Mo2Ag2CoAl3 [P4mm] by PBEsol → formation energy 0.10 eV per atom
tetragonal Au1 In2 Ni5 [I4/mmm] by HISS → density of states within about 0.2 eV of the Fermi level 0.235 states/eV per atom, largest spin moment on one atom 0.985 μB
HfTa [Pm-3m], -2.25% biaxial strain in the (001) plane, other dimensions held by r2SCAN → density of states within about 0.2 eV of the Fermi level 1.707 states/eV per atom, mean Fermi velocity 4.560 10⁵ m/s, energy relative to the unstrained cell 18.17 meV/atom, mean in-plane stress, positive in tension -7.029 GPa
orthorhombic Co6 Ge5 Ti1 [Cmmm] by SevenNet-l3i5 (machine-learned potential) (remark: doubtful: it relaxed to a cell whose proportions differ from the given one's by over 8%) → lowest optical phonon at the zone centre (negative if imaginary) 66.52 cm⁻¹
NbNi2Fe [P4/mmm] by SevenNet-0 (machine-learned potential) → formation energy -0.07 eV per atom
orthorhombic Al2 Co6 Mg3 Si1 [Immm], under 4.5 GPa pressure by r2SCAN → density of states within about 0.4 eV of the Fermi level 0.395 states/eV per atom
monoclinic Au1 Cl4 Na5 [C2/m] by PBEsol (remark: doubtful) → electron effective mass 0.55 electron masses
cubic Co1 Ni1 Ti1 Zn1 [F-43m] by HSE06 → calculated band gap 0.00 eV
rhombohedral Bi2 S1 Se2 [R3m] by TASK → hole mass (harmonic mean over directions) 0.311 m_e
orthorhombic Hf3 In1 O1 [Cmcm] by MACE-MPA-0 (machine-learned potential) → shear modulus (Hill average) 58.67 GPa, Young's modulus (Hill average) 154.1 GPa, Poisson's ratio (Hill average) 0.313, longitudinal speed of sound in a polycrystal 4.138 km/s, transverse speed of sound in a polycrystal 2.160 km/s, elastic Debye temperature 276.6 K
tetragonal C1 Se2 [P42/mnm], initial symmetry P42/mnm by r2SCAN (remark: doubtful: it includes the strain energy of another functional's geometry) → energy relative to the Pbcn structure 7.55 meV/atom
tetragonal Cu1 K1 Se1 [P4/nmm] by PBEsol → formation energy -0.60 eV per atom